Formula  Symmetry  System  Method  Remark  Result
Li2SnSSe2  Imm2  -  DFT-r2SCAN  -  hole effective mass mh* harmonically averaged over directions 0.947 m_0
MgCdPt2In2  P-4m2  under biaxial strain of +2% in the (001) plane, other dimensions fixed  HSEsol  -  DOS within ~0.2 eV of EF 0.395 states/eV per atom; ⟨σ∥⟩ (tension positive) 3.860 GPa
Cd5S2Se3  R3m  biaxial ε∥ = -0.5%, (0001) plane  Stillinger-Weber (force field)  without LO-TO splitting  highest optical phonon frequency at Γ 369 1/cm
Ti4Cu3Hg  I4/mmm  -  MACE-MPA-0 (machine-learned potential)  -  modulus of rigidity (Hill average) 35.62 GPa; Hill Young's modulus EH 96.79 GPa; max. Γ phonon freq. (computed cell) 276.9 1/cm; energy of mixing ΔE_mix (reference states: TiHg and TiCu, both in space group P4/mmm) 37.33 meV/atom; ν (Hill average) 0.359
Pd3Ag2AuO6  P2/m  -  PBEsol+DMFT  -  largest persistent d-electron local moment in the paramagnet 0.038 μ_B; largest equal-time local magnetic moment of any d shell 0.855 μ_B; effective mass enhancement 1.015
LaAlTe2  Pm  uniaxially strained by -3.6% along [001], zero transverse strain  DFT-HSE06  without LO-TO splitting  highest optical phonon frequency at Γ 305 1/cm
Cu2Ga2GeO6  C2/m  external pressure of 9 GPa  DFT-PBEsol  without LO-TO splitting  highest optical phonon frequency at Γ 745 1/cm
BaRh2Ge2  I4/mmm  -  DFT-PBEsol  -  ΔEf -0.8 eV per atom
MnRh2Al3  P4/mmm  -1.5% biaxial strain in the (001) plane  LDA (VWN)  -  net magnetization 0.4 μB/atom
Cs3Rb3H3BrCl2  Cm  -  vdW-DF3-opt1  -  energy of mixing ΔE_mix (reference states: CsRbHCl and CsRbHBr, both in space group R3m) 1.480 meV/atom
Rb2KTlBr4  P2/m  -  DFT-HSE06  -  calculated lowest direct bandgap 4.694 eV
Mg4Zn4S7Se  P3m1  -  r2SCAN+SOC  -  effective mass of electrons 0.22 m_0
Cu2ZnSiSeSTe2  Cm  -  PET-MAD-S 1.6+D3(BJ) (machine-learned potential)  -  average volume per atom 22 Å³ per atom
InGaAlAs3  P3m1  ε_[0001] = +3%, uniaxial  PET-MAD-S 1.6+D3(BJ) (machine-learned potential)  -  average volume per atom 25 Å³ per atom
MgTiAuPd  F-43m  -  DFT-HSE06  doubtful: it includes the strain energy of another functional's geometry  ΔEf -0.6 eV per atom
FeTaO4  I-4m2  -1.2% biaxial strain in the (001) plane  DFT-HSE06  -  longest Ta bond length in the first coordination shell 1.996 angstrom; ε⊥ (normal to the (001) plane) 1.749 %